Simulation summary

r²SCAN+rVV10 run on amorphous Al2O3 with 7.2×10¹⁴ OH/cm², inhibitor layer of hexafluoroacetylacetone (enol) (bound by Hhfac + OH* → C5HO2F6* + H2O), supercell area of 1.11 nm² (remark: this method missed its lab check on layers' densities and losses; one patch of a glass that a learned potential made; the slab has a lower form) finished: maximum coverage before sites run out or added molecules gain over 1.0 eV less than the first = 2.7 molecules per nm²
HSE06-D3(BJ)//r²SCAN+rVV10 run on amorphous HfO2 with 6.7×10¹⁴ OH/cm², inhibitor layer of trichloro(propyl)silane (bound by Si(nPr)Cl3 + H* → SiC3H7Cl2* + HCl), supercell area of 1.19 nm² (remark: r2SCAN+rVV10 missed its lab check on layers' densities and losses; one patch of a glass that a learned potential made) finished: maximum coverage before sites run out or added molecules gain over 0.8 eV less than the first = 2.5 molecules per nm²
optB88-vdW//r²SCAN+rVV10 run on methyl-functionalized amorphous SiO2 (model of SiOCH) with 2.8 Si-CH3/nm² and 1.4 OH/nm², inhibitor layer of butanoic acid (bound by nPrCOOH + OH* → C4H7O2* + H2O), supercell area of 1.45 nm² (remark: r2SCAN+rVV10 missed its lab check on layers' densities and losses; another form might fill its gaps; one patch of a glass that a learned potential made; the slab may have a lower form) finished: maximum coverage before sites run out or added molecules gain over 0.6 eV less than the first = 0.7 molecules per nm²
rev-vdW-DF2//r²SCAN+rVV10 run on bare W(110), inhibitor layer of ethanol (bound by EtOH → C2H5O* + ½ H2), 1.48 nm² cell (remark: r2SCAN+rVV10 missed its lab check on layers' densities and losses) finished: maximum coverage before sites run out or added molecules gain over 1.2 eV less than the first = 6.7 molecules per nm²